Computed values

| crystal | case | method | remark | passivation energy relative to H2 molecules (negative if exothermic) with the Fermi level at Si midgap [eV] |
|---|---|---|---|---|
| near-interfacial S_Si defect with H incorporated in Si4O5N2-on-Si(001) | 2.9 Å into the Si from interface 1 | r2SCAN | one site in one model; not checked against measurements | -0.60 |